{"formula": "clean silicon (001) surface with a 2×1 reconstruction", "case": "reaction Si3H8(g) → SiH(SiH3)2* + H* (dissociative adsorption) at the two atoms of one dimer (bare Si and bare Si), 2.36 nm² cell", "xc": "r2SCAN+rVV10", "TS distance between the two Si atoms that become bonded [Å]": 2.87, "d(H–Si) at the TS (bond formed) [Å]": 1.60, "transition-state interatomic distance of the Si–H bond broken in the reaction [Å]": 1.74, "lower-bound estimate of the transition structure's imaginary frequency [1/cm]": 105}